Calculated properties

rock salt scandium monoselenide, +2% biaxial (001) strain at constant perpendicular cell length | MACE-MPA-0 (machine-learned potential) | energy relative to the unstrained cell 9.287 meV/atom | mean in-plane stress, positive in tension 3.423 GPa